Simulation summary

- GeHRhTh (space group #187): r²SCAN volume 16 Å³ per atom